Simulation summary

Formula & Symmetry & Method & Volume [Å3/atom] \\
\hline
Zn(NH3)2Cl & C2/c & r²SCAN+rVV10 & 12 \\